Compound & System & Theory & Remark & Height above the adsorbate-free surface's top heavy atom [Å] \\
\hline
Si(100)-(2×1), with one Cl on each dimer atom & F atom (bonded to Si of the surface; F-surface Si 1.64 Å) of reacted F2 (split into 2 × F (on Si)), coverage 0.85 per nm² & r2SCAN+rVV10 & other products may be lower & -2.1 \\
bare Ir(111) slab & F atom (bonded to S; F-S 1.57 Å; one of 2 alike) of intact adsorbed SF4, at a coverage of 0.98/nm² & r2SCAN+rVV10 & at best metastable, as a reacted form is lower & 3.4 \\
Ru(0001), with a quarter layer of O in hcp hollows (2×2) & Cl atom (in Cl4Si2; bonded to Si, and to Ru of the surface; Cl-Si 2.13 Å, Cl-surface Ru 2.55 Å) of reacted Si2Cl6 (split into Cl4Si2 (on O and Ru) and 2 × Cl (on Ru)), coverage 0.99 per nm² & r2SCAN+rVV10 & other products may be lower & 1.3 \\
dried a-SiO2 with strained, exposed Si atoms and 1.4 free OH groups per nm² & Cl atom (in Cl5Ta; bonded to Ta; Cl-Ta 2.26 Å) of reacted TaCl5 (inserted into a surface Si-O bond), at a coverage of 0.69/nm² & r2SCAN+rVV10 & one small patch, and a learned potential made the glass; the surface is metastable, as it has a lower form; other products may be lower & -0.4 \\
amorphous Al2O3 surface with F at an areal density of 7.2 atoms/nm² & Cl atom (in Cl3Hf; bonded to Hf; Cl-Hf 2.32 Å; one of 2 alike) of reacted HfCl4 (split into Cl3Hf (on F and O) and Cl (on Al)), at a coverage of 0.90/nm² & r2SCAN+rVV10 & one small patch, and a learned potential made the glass; the surface is metastable, as it has a lower form; other products may be lower & 2.1 \\
clean (110) surface of RuAl & F atom (bonded to Mo, and to Al of the surface; F-Mo 2.09 Å, F-surface Al 1.85 Å; one of 2 alike) of intact adsorbed MoF6, at a coverage of 1.00/nm² & r2SCAN+rVV10 & partly dissociated, with a bond stretched by over 18%; at best metastable, as a reacted form is lower & 1.9 \\
hydroxylated monoclinic HfO2(-111) surface (2.3 terminal OH/nm², 2.3 bridging OH/nm²) & N atom (in C6H15HfN2; bonded to 2 C and Hf, and to Hf of the surface; N-C 1.47 to 1.49 Å, N-Hf 2.16 Å, N-surface Hf 2.49 Å) of the adsorbed product of the step O-Hf(NEtMe)3* → O-Hf(NEtMe)(NMeCHMe)* + HNEtMe (earlier: Hf(NEtMe)4 binds at O-H and loses NEtMe as HNEtMe), at a coverage of 0.76/nm² & r2SCAN+rVV10 & the product may have lower forms & 0.9 \\
clean (100) surface of TiN & N atom (bonded to 2 C and Ta; N-C 1.44 to 1.46 Å, N-Ta 2.05 Å) of intact adsorbed Ta(NMe2)5, at a coverage of 0.86/nm² & r2SCAN+rVV10 & - & 3.3 \\
Mo(110)-(2×1) with 0.5 ML of O in threefold hollow sites & O atom (bonded to C, and to 2 Mo of the surface; O-C 1.30 Å, O-surface Mo 2.17 to 2.21 Å) of intact adsorbed W(CO)6, at a coverage of 0.89/nm² & r2SCAN+rVV10 & at best metastable, as a reacted form is lower & 0.7 \\
bare amorphous InGaZnO4 & N atom (in C8H24N4Ta; bonded to 2 C and Ta; N-C 1.45 to 1.46 Å, N-Ta 2.00 Å; one of 2 alike) of the adsorbed product of the step Ta(NMe2)5 → Ta(NMe2)4* + NMe2*, coverage 0.86 per nm² & r2SCAN+rVV10 & one small patch, and a learned potential made the glass; the product may have lower forms & 2.4 \\